Simulation summary

| formula | functional | remark | result |
|---|---|---|---|
| Ni(PF3)3 adsorbed on NiSi(111) exposing both Ni and Si atoms | optB88-vdW//rev-vdW-DF2 | the same calculation in rev-vdW-DF2 missed its lab check | E_f (vs. Ni(s), HF(g), PH3(g), H2(g)) -7.49 eV |
| W(CH3C(CH2)(CH3)N)((CH3)3CN) adsorbed on Si-terminated tetragonal WSi2(112) | RPBE//rev-vdW-DF2 | the same calculation in rev-vdW-DF2 missed its lab check | E_f (vs. W(s), CH4(g), NH3(g), H2(g)) 6.94 eV |
| Al(N(CH3)2)(CH3) adsorbed on Al/Sc-terminated Al3Sc(111) | rev-vdW-DF2 | this method missed its lab check | E_f (vs. Al(s), CH4(g), NH3(g), H2(g)) 0.80 eV |
| Cu(111) surface with adsorbed Cu(P(CH3)3) | r²SCAN+rVV10//rev-vdW-DF2 | the same calculation in rev-vdW-DF2 missed its lab check | E_f (vs. Cu(s), CH4(g), PH3(g), H2(g)) 0.55 eV |